{"compound": "InGaZnO4", "space_group": "P2/m", "system": "Al on Ga's site next to a vacancy of O, with its cations ordered, on the O site with 1 Ga + 3 In neighbours at a mean 2.15 Å, net spin 1 μB at charge +1 and 0 μB at charge 0, in a metastable form at charge 0", "method": "hybrid DFT (HSE06)", "remark": "one charge is never the lowest (negative U); the pair isn't bound at some charges", "(1+/0) donor level above the valence band [eV]": 2.84, "(1+/0) donor level below the conduction band [eV]": 0.18}
{"compound": "H-covered Si(001)-2×1, strained by −1.5% in its plane", "system": "reaction SiCl2(g) + H* → SiHCl2* (insertion in a surface bond) at a surface Si atom, 2.29 nm² cell", "method": "r2SCAN+rVV10", "TS distance between the two Si atoms that become bonded [Å]": 2.34, "R(Si-H) in the transition-state geometry, new bond [Å]": 1.64, "d(Si–H) at the TS (bond cleaved) [Å]": 1.90, "lower bound on the magnitude of the imaginary frequency at the transition state [cm-1]": 410}
{"compound": "the reaction Rh(CO)* → Rh* + CO* on Rh(111) precovered with 9.9 AlCl per nm²", "system": "1.01 nm² cell", "method": "harmonic transition-state theory on optB88-vdW//rev-vdW-DF2", "remark": "the same calculation in rev-vdW-DF2 missed its lab check on clean surfaces' barriers; the layer rearranges into a higher form than its reference, and a lower one may exist; an adsorbed state may be short-lived", "log10 of the reverse rate constant in s⁻¹ at 300 °C, per site at unit coverages": 10.7}
{"compound": "hydroxylated α-cristobalite SiO2(101) with 4.9 single silanols per nm²", "system": "reaction O-AlMe2* + NH3 → O-AlMe(NH2)* + CH4 (co-reactant's ligand exchange; following O-H* + AlMe3 → O-AlMe2* + CH4; the grafted Al is bonded to one O and one OH of the surface), periodic surface cell, 1.63 nm²", "method": "ωB97M-V//r2SCAN+rVV10", "remark": "not checked against measurements", "ΔE_ads before reaction (negative if bound) [eV]": -0.96, "reaction energy at the most stable site found, from separated reactants to separated products [eV]": -1.14, "reaction energy ΔE, separated reactants → adsorbed products (before desorption) [eV]": -0.56}
{"compound": "hydroxylated (-111) surface of monoclinic HfO2 with 2.3 terminal and 2.3 bridging OH groups per nm²", "system": "O atom (bonded to Ru; one of 2 alike) of intact adsorbed RuO4, at a coverage of 0.76/nm²", "method": "PBEsol ΔSCF on r2SCAN+rVV10 geometries", "remark": "not checked against measurements; less sure, as electrons probably drifted into a level that the hole pulls down", "O 1s core-electron binding energy shift (ΔCEBE) relative to O bound to Ru in an isolated RuO4 molecule [eV]": -3.19}
{"compound": "oxygen vacancy in amorphous indium–gallium oxide (In:Ga atomic ratio 1:5)", "system": "S6 (180-atom structural model)", "method": "DD-PBE0", "remark": "a learned potential made the glass; not checked against measurements; corrected for the glass's own relaxation", "percolation threshold energy for long-range hopping above the most stable site, charge state +2 [eV]": 1.95}
{"compound": "Si substituting for Mo at the Σ5 (310)[001] symmetric tilt grain boundary in bcc Mo", "system": "one Si atom per 0.31 nm² of GB area, tension normal to the GB at 0 K, lateral lattice parameters fixed, 52-site bicrystal, minimum width 5.2 Å, GB spacing 13 Å, strain relative to the length of the clean bicrystal", "method": "DFT (r2SCAN)", "distance between the Mo-Mo neighbours that the load stretches most (at 0% strain) [Å]": 2.80, "largest void radius at 0% strain (measured to the nearest nucleus) [Å]": 2.1}
{"compound": "wurtzite Al0.67Sc0.33N(0001) film sandwiched between two Al(111) electrodes under short-circuit boundary conditions", "system": "8 cation planes thick, ordered alloy with zigzag chains of the rarer cation, fcc Al strained to fit the film, abrupt single-domain model, with 1/3 O added for each outermost cation at its top interface, polarized away from the top interface, planes counted from the interface that the polarization points away from", "method": "r2SCAN+rVV10", "remark": "not checked against measurements; an electrode reconstructed", "N(E_F) in cation plane 7 [per eV per cation]": 0.0054, "N(E_F) in cation plane 8 [per eV per cation]": 0.041}
{"compound": "amorphous Al2O3 with 7.2 OH per nm²", "system": "reaction C8H17S* + H* → OctSH at a full inhibitor layer of 1-octanethiol (bound by OctSH + OH* → C8H17S* + H2O; 4.5 per nm²), 1.11 nm² cell", "method": "transition-state theory on rev-vdW-DF2//r2SCAN+rVV10", "remark": "r2SCAN+rVV10 missed its lab check on layers' densities and losses; one patch of a glass that a learned potential made; the saddle may be that of another motion; the slab has a lower form", "Arrhenius activation energy of the forward reaction at 250 °C [eV]": 1.15, "log10 k_fwd (k_fwd in s⁻¹) at 250 °C": 2.6, "log10(k_−1/s⁻¹) for the reverse step at 250 °C": 8.5}
{"compound": "free pair of neutral boron and sodium atoms", "system": "lowest-energy spin-unrestricted solution found", "method": "scalar-relativistic r2SCAN", "⟨S^2⟩ at 1.2 Å separation": 2.03, "⟨S^2⟩ at 1.3 Å separation": 2.03, "⟨S^2⟩ at 1.4 Å separation": 2.03, "⟨S^2⟩ at 1.5 Å separation": 2.03, "⟨S^2⟩ at 1.6 Å separation": 2.02, "⟨S^2⟩ at 1.8 Å separation": 2.01}
{"compound": "bare TiN(100)", "system": "reaction [C2H6N]* + Ru(dmbd)(CO)3 → [C2H6N]Ru(dmbd)(CO)2* + CO (Ru(dmbd)(CO)3 = tricarbonyl(2,3-dimethylbutadiene)ruthenium) at a full inhibitor layer of bis(dimethylamino)dimethylsilane (bound by SiMe2(NMe2)2 → SiC4H12N* + C2H6N*; 1.1 per nm²), 1.78 nm² cell", "method": "r2SCAN+rVV10", "remark": "not checked against measurements; its electronic state is in doubt", "adsorbed-product state energy with respect to the isolated reactants [eV]": 0.54}
{"compound": "bare Ru(0001)", "system": "inhibitor layer of (dimethylamino)trimethylsilane (bound by SiMe3(NMe2) → SiC5H14N* + ½ H2), 1.57 nm² cell", "method": "RPBE//r2SCAN+rVV10", "remark": "r2SCAN+rVV10 missed its lab check on layers' densities and losses", "ΔE per molecule added, θ = 0 → 0.6 nm⁻² [eV]": 0.58, "ΔE per molecule added, θ = 0.6 → 1.3 nm⁻² [eV]": 0.93, "ΔE per molecule added, θ = 1.3 → 1.9 nm⁻² [eV]": 1.10, "ΔE per molecule added, θ = 1.9 → 2.5 nm⁻² [eV]": 2.56}
{"compound": "aqueous reaction H2O2 + [Si(OH)3(OAl(OH)3)]⁻ → [Al(OH)3(OOH)]⁻ + Si(OH)4", "system": "1 M in pure H2O, no dissociation, no explicit solvent waters", "method": "DLPNO-CCSD(T)/CBS//B3LYP-D4 plus ωB97M-V/SMD solvation", "remark": "checked against only a few measurements", "reaction Gibbs energy Δ_rG at 25 °C [kJ mol⁻¹]": 28.8}
{"compound": "peracetic acid oxidation of the Si-H bond of Si(OH)F2-H in water", "system": "reactants plus 3 explicit H2O, etchant conc. 1 M, multistep oxidative route", "method": "LC-ωPBE-D3(BJ)/SMD//B3LYP-D4", "remark": "this method missed its lab check", "Gibbs free energy barrier at 25 °C (largest rise from the reactants or any preceding minimum) [kJ mol⁻¹]": 101.8, "log10(k_Eyring/s⁻¹) per bond at 25 °C with 1 mol/L etchant": -5.0}
{"compound": "ion-pair production in the gas phase (e + POF → PO⁺ + F⁻ + e)", "method": "CCSD(T)//ωB97X-D3(BJ)", "remark": "not checked against measurements", "0 K thermochemical limit for the reaction [eV]": 10.60}
{"compound": "beta-Si3N4", "space_group": "P63/m", "system": "interstitial Si, net spin 1 μB at charge +1 and 0 μB at charge 0", "method": "HISS", "remark": "the spin is unsure; such values missed their lab check", "vertical emission energy for radiative capture of an electron by the defect in charge state +1 [eV]": 1.69, "vertical optical ionization energy, electron to the conduction band, initial charge state 0 [eV]": 3.71, "vertical emission energy for radiative hole capture at charge state 0 [eV]": 2.92, "vertical hole photoionization energy of the defect in charge state +1 [eV]": 4.94}
{"compound": "tungsten (W)", "space_group": "Im-3m, no. 229", "system": "substitutional Ag on the W site at the 1/2⟨111⟩ edge dislocation, b = 1/2⟨111⟩, line direction ⟨112⟩, slip plane (110), defect spacing of 7.7 Å along the line", "method": "RPBE on PBEsol geometries", "remark": "the same calculation in r2SCAN missed its lab check", "E_b to the dislocation, positive if attractive [eV]": 1.31}
{"compound": "the gas-phase reaction Al(MeCp) → Al + MeCp", "method": "a collision-limit estimate on PBE0-D3(BJ) with Lindemann falloff", "remark": "not checked against measurements", "log k upper limit (base 10, k in s⁻¹) at 300 °C and 100 Pa N2": -17.0}
{"compound": "the reactant complex of the gas-phase abstraction Ir(EtCp)(cod) + CH3 → Ir(cyclo[C(CH2CH2)CHCHCHCH])(cod) + CH4", "system": "doublet; cod: 1,5-cyclooctadiene", "method": "ωB97X-D3(BJ)", "C-H bond length (bond that breaks during the reaction) [Å]": 1.10, "C-H Mayer bond order (bond broken by the reaction)": 0.97, "r(C–H) for the bond made in the reaction [Å]": 5.72, "carbon-hydrogen bond order from Mayer analysis for the bond that the reaction forms": 0.00}
{"compound": "hydroxylated m-ZrO2(-111) at a bridging OH coverage of 4.5 nm⁻²", "system": "surface Zr atom (bonded to 6 O, and to I of the adsorbate; 1.8 Å below the adsorbate-free surface's top heavy atom; one of 2 alike) beside reacted SiH2I2 (split into SiH2 (on O and Zr), I (on Zr) and I (with no bond to the surface)), at a coverage of 0.75/nm²", "method": "PBEsol ΔSCF on r2SCAN+rVV10 geometries", "remark": "its lab check passed, but had no case like this; its calibration, in a metal, may not carry over; other products may be lower; less sure for a transition metal in a compound", "Zr 3d5/2 XPS binding energy referred to the vacuum level of the surface before adsorption and calibrated to a single measured peak [eV]": 185.95}
{"compound": "gas-phase reaction AlCl(OH)2 → Al(OH)2 + Cl", "method": "ωB97M(2)//PBE0-D3(BJ)", "remark": "not checked against measurements", "bond dissociation enthalpy (BDE) at 298 K [kJ mol⁻¹]": 493.2}
{"compound": "nickel monoaluminide (NiAl)", "space_group": "Pm-3m, no. 221", "system": "(430) slab, vicinal of (110), no reconstruction, lowest-energy step termination at mid-range μ in PBEsol, lowest CN = 8 (Al), Al step excess of +0.5 atoms per period over bulk and terrace contributions", "method": "LDA on rescaled PBEsol geometries", "remark": "not checked against measurements", "surface formation energy (chemical potentials midway between the pure elements' limits) [J/m²]": 1.98}
{"compound": "SiH2Cl2/NiSi(010), clean surface, Pnma setting (b shortest)", "system": "molecular adsorption, coverage 0.89 nm⁻²", "method": "r2SCAN+rVV10", "remark": "not checked against measurements; the thin slab distorts; the surface is metastable, as it has a lower form; at best metastable, as a reacted form is lower in r2SCAN+rVV10", "adsorption energy (negative if bound) [eV]": -1.61}
{"compound": "B at the Σ11 (113) symmetric tilt boundary about [1-10] in fcc Ir", "system": "boundary loaded with 1.17 solute atoms per nm²", "method": "DFT (r2SCAN)", "remark": "this method missed its lab check", "segregation energy at the most favorable segregation site, referenced to the lowest-energy bulk Ir site (negative means segregation is favorable) [eV]": -1.12}